Computed values

AsBa₂Ga₂PRh₄ [Amm2] by r2SCAN-L => heat of formation -0.86 eV atom⁻¹
AlIn₂N₇Sc₄ [R3m] by DFT-PBEsol => lowest zone-center optical phonon frequency (negative if imaginary) 71.86 cm-1, average high-frequency dielectric constant 9.230, direction-averaged lattice contribution to the thermal conductivity at 300 K 8.847 W/mK, in-plane (⊥ c) lattice thermal conductivity at 300 K 9.961 W/mK, average lattice thermal conductivity of the isotopically pure crystal at 300 K 8.852 W/mK, static refractive index n(0) averaged over directions 3.038
indium gallium zinc oxide [R3m], at 16 GPa by PBEsol+U => calculated band gap Eg 1.96 eV [experiment: InGaZnO4 (phase not stated) at ambient pressure: band gap = 3.4 eV]
CdSn4S5 [R-3m] by DFT-r2SCAN (remark: doubtful: differences from other cells or methods may come from unequal k-meshes, smearings or other settings; without LO-TO splitting) => highest phonon wavenumber at q = 0 (without LO–TO splitting) 239 cm-1
Al₇As₂Sb₅ [R3m], +2% uniaxial strain along [11-20] by DFT-HSE06 => volume per atom 27.8 Å³ per atom
CsRbAu2Cl2F4 [Cm] by PET-MAD-S 1.6 (machine-learned potential) => lowest zone-center optical phonon frequency (negative if imaginary) 36.24 cm-1
CdS₄Sc₂ [P-42m] by PET-OMat-S (machine-learned potential) => lowest zone-center optical phonon frequency (negative if imaginary) 68.01 cm-1
Ag₂MgSe₄Sn [P-42m], +3% uniaxial strain along [001] by DFT (LDA) => calculated band gap Eg 0.00 eV
MgPbSnTe₃ [Imm2] by DFT-r2SCAN => heat of formation -0.56 eV atom⁻¹
Li2BaCaAs2 [P-3m1] by vdW-DF3-opt2 => volume per atom 23.1 Å³ per atom
zirconium trisulphide [P2₁/m], -3.6% biaxial strain in the (001) plane, other dimensions held by rev-vdW-DF2 => E_strain 27.73 meV per atom, mean in-plane stress σ∥ (positive = tensile) -6.427 GPa
AlBiCdTe [R3m] by PET-OMAD-S (machine-learned potential) => Voigt–Reuss–Hill shear modulus 17.39 GPa, polycrystalline Young's modulus (Hill) 45.64 GPa, elastic stiffness constant C11 66.70 GPa, elastic stiffness constant C12 27.74 GPa, elastic stiffness constant C13 25.83 GPa, elastic stiffness constant C33 73.10 GPa
AlCd₂LiSe₄ [I-4], at 2 GPa by SevenNet-l3i5 (machine-learned potential) => volume per atom 25.3 Å³ per atom
Cl₆GeNa₂Sn [R3] by DFT-r2SCAN => average high-frequency dielectric constant 2.820, static refractive index n(0) averaged over directions 1.679, ne − no -0.023
Ag₂Cd₂In₂Se₅Te [P1] by DFT-HSE06 => heat of formation -0.58 eV atom⁻¹
Ag₅Cu₃ [P4/mmm] by DFT-r2SCAN => density 10.02 g/cc, mean nearest-neighbour (NN) spacing 2.696 angstrom, lattice parameter along the a axis 2.827 angstrom